Calculated properties

With r²SCAN+rVV10, we obtain for the etch step (*Si)2CF2 + HF(g) → (*Si)CHF2 + *SiF (HF breaking the C-Si back bond; once the site has reacted with 1 F2; C in place of the reacting Si atom) on F-Si(100) surface (2×1, 1 F on each dimer atom) (1.18 nm² cell) a length of the new C-H bond in the product of 1.09 Å and a length of the new Si-F bond in the product of 1.63 Å.